First-principles data

At the DFT (LDA) level, tetragonal In<sub>4</sub>NPAs<sub>2</sub> (space group No. 82) shows a volume of 23 Å³ per atom. At the HISS level, monoclinic NbCu (space group No. 10) shows a volume of 15 Å³ per atom. According to PET-OMat-S (machine-learned potential), monoclinic ScBN<sub>2</sub> (space group No. 10) has a volume of 10 Å³ per atom. According to PET-OMat-S (machine-learned potential), Mn2N (space group P63/mmc) (at 4 GPa) has a volume of 9 Å³ per atom.